Mn₂CrTcO₆ in No. 1 was studied in r2SCAN+U, where its enthalpy of formation equals -1.99 eV/atom.

NaBeAlP2 in P2/m was studied in DFT-HSE06, where its enthalpy of formation equals -0.62 eV/atom.

Within DFT-r2SCAN, LuThCo₈B₂ in No. 65 is found to have a density of 10.14 g/cm3, an energy above the lowest-energy combination of other phases of 36 meV per atom, a crystal binding energy relative to isolated atoms of 5.27 eV/atom and a density of states at the Fermi level of 0.72 per eV per atom.

IrPS in No. 29 (gap: HSE06, wavelength: 589, thickness: 500) was studied in r2SCAN+rVV10 with independent particles and HSE06's gap, where absorption reaches 1 per μm (remark: by direct transitions alone, 0.81 eV above the indirect gap), where its absorption onset (α = 1 μm⁻¹) equals 3.34 eV.

Sc₃B₅C in No. 63 was studied in DFT-r2SCAN, where its magnetic moment equals 0.00 μB per atom.

MnV₂O₇ in No. 5 was studied in the learned potential PET-OMATPES, at its own relaxed structure and not DFT's, where its MLIP-relaxed volume equals 12.40 Å^3/atom, its MLIP formation energy (MLIP-relaxed structures) equals -2.254 eV/atom and its formation energy with respect to competing phases, with relaxations and energies from the same ML interatomic potential equals 16 meV per atom.

Within DFT-r2SCAN, Rb₄Cu₄S₅ in No. 65 is found to have a S p contribution to the DOS at the Fermi level of 59 %.

Within DFT-r2SCAN, cubic double perovskite Cs₂BiInCl₆ is found to have an average volume per atom of 36.3 Å^3/atom.

Within DFT-HSE06, Ba2ScNbO6 in P-3m1 is found to have a computed energy band gap of 4.15 eV.

NaGaH₈ in No. 20 was studied in DFT-r2SCAN, where its density equals 1.18 g/cm3 and its crystal binding energy relative to isolated atoms equals 2.33 eV/atom.

Within DFT-PBE, KCaSb in Pnma is found to have a magnetic moment of 0.00 μB per atom.

Within r2SCAN+rVV10, SbSCl in No. 62 is found to have a density of 4.15 g/cm3, an energy above the lowest-energy combination of other phases of -12 meV per atom and a crystal binding energy relative to isolated atoms of 3.08 eV/atom.

TlBr in No. 187 was studied in vdW-DF-cx, where its density equals 6.71 g/cm3 and its energy above the lowest-energy combination of other phases equals 45 meV per atom. In the lab, TlBr (CsCl type, Pm-3m) shows a density of 7.56 g/cm³.

CoSO₄·H₂O in No. 15 was studied in r2SCAN+U+rVV10, where its highest magnetic moment on any atom equals 2.63 Bohr magnetons, its μ0M equals 0.00 T and its energy by which FM order is favored over the best competing order equals -6 meV per magnetic atom.

Within a test of r2SCAN+U's magnetic order (no splitting calculated), FePdF₆ in No. 148 is found to have an average altermagnetic spin splitting (HSE06) of 0.000 eV.

Rb₂CoCrO₄ in No. 82 was studied in DFT-PBE, where its enthalpy of formation equals -1.54 eV/atom.